{"formula": "LaRhAuGa2", "sg": "P4/nmm", "xc": "r2SCAN+rVV10", "density of states within about 0.2 eV of the Fermi energy [states/eV per atom]": 0.734}
{"formula": "Ag2ZnSnSTe3", "sg": "Cm", "case": "+2% (001) biaxial strain", "xc": "DFT-PBEsol", "longest Zn bond length in the first coordination shell [Å]": 2.705, "ε_⊥ (normal to the (001) plane) [%]": -2.734}
{"formula": "Ce2Pd4CuGa3", "sg": "P-4m2", "xc": "PBEsol+SOC", "theoretical band gap [eV]": 0.00}
{"formula": "La4Pb2O", "sg": "I4/mmm", "case": "-2.4% uniaxial strain along [100]", "xc": "DFT-PBEsol", "cell volume per atom [Å3/atom]": 28.9}